First-principles data

With MACE-MPA-0 (machine-learned potential), we obtain for eta-AuSn4 in Ccce (+0.8% biaxial strain in the (001) plane) a lowest zone-center optical phonon frequency (negative if imaginary) of 17.21 cm-1.

Calculations on YBiO3 in R3c with r2SCAN yield a static dielectric constant κ of 24.1.

With HSE06, we obtain for Zn₂Cd₂Mg₂Te₅Se in Pm, No. 6 a computed energy band gap of 1.95 eV.

With SCAN, we obtain for TaIn3 in I4/mmm a N(E) within ~0.2 eV of E_F of 0.236 states/eV per atom and an average band velocity magnitude at E_F of 3.869 10⁵ m/s.

With r2SCAN, we obtain for Rh₇W in Fm3̄m, No. 225 a V/N of 13.9 Å³/atom.

With PBEsol+DMFT, we obtain for Cd₃FeSe₄ in P4̄2m, No. 111 a largest screened d-shell local moment in the paramagnetic phase of 3.799 μB and a largest instantaneous d-shell moment m_inst of 3.832 μB.

Calculations on Ga₂HgSc₃ in P4/mmm, No. 123 with GAM yield a N(E) within ~0.2 eV of E_F of 0.665 states/eV per atom.

Calculations on Ti₂NbSe₆ in R3̄, No. 148 with rVV10 yield a N(E) within ~0.2 eV of E_F of 0.540 states/eV per atom, a shear modulus (VRH average) of 25.34 GPa, an aggregate Young's modulus Y (VRH) of 62.93 GPa, an elastic constant C11 of 117.0 GPa, an elastic constant C12 of 28.39 GPa and an elastic constant C13 of 15.21 GPa.